First-principles data

tetragonal MgPt5Pd2(100) (space group I4/mmm), 5.8 Å film
functional: r2SCAN+SOC
remark: doubtful: it includes the strain energy of another functional's geometry
surface energy: 2.02 J/m2

monoclinic Ti3Nb2C4(001) (space group C2/m), 6.5 Å film
functional: DFT-PBEsol
surface energy: 2.66 J/m2

rhombohedral Ti2Fe3Sb2(11-20) (space group R3m), 4.2 Å film
functional: DFT-PBEsol
surface energy: 1.87 J/m2

monoclinic SrCuBiS3(001) (space group P2_1/m), 8.4 Å film
functional: DFT (r2SCAN)
surface energy: 0.34 J/m2

orthorhombic ordered In0.6Ga0.4P0.2Sb0.8(100) (space group Imm2), 6.6 Å film
functional: PET-OMAD-S (machine-learned potential)
surface energy: 0.47 J/m2

Co3PtNi2 (space group P3m1), (11-20) surface, 3.8 Å film
functional: PET-OMat-S (machine-learned potential)
surface energy: 2.21 J/m2

LaNiBN (space group P4/nmm), (100) surface, 7.4 Å film
functional: MACE-MPA-0 (machine-learned potential)
surface energy: 1.37 J/m2

tetragonal Ba4Sr4Ca5(101) (space group I4/m), 11.0 Å film
functional: PET-OMat-S (machine-learned potential)
surface energy: 0.36 J/m2